Computed values

- Fm-3m BaSe(100) on Pnma TlF3(010): r²SCAN+rVV10 ideal work of separation 0.901 J/m², minimum atom–atom distance between film and substrate 2.56 Å, interfacial dipole energy -2.69 eV
- trigonal CaMg2Bi2 (0001) on top of cubic Ge (100), coincidence cell 2: r²SCAN+rVV10 ideal work of separation 1.00 J/m², minimum atom–atom distance between film and substrate 2.61 Å, interfacial dipole energy -1.14 eV
- hexagonal NbSi2 (10-11) on top of hexagonal Ru (0001), coincidence cell 2: r²SCAN+rVV10 ideal work of separation 4.34 J/m², minimum atom–atom distance between film and substrate 2.31 Å, Φ(NbSi2) − Φ(Ru) -0.616 eV
- Fm-3m Pt(100) on C2/c CaGa4O7(110), fit 2: r²SCAN+rVV10 (remark: this method failed a lab check: work of separation) ideal work of separation 1.78 J/m²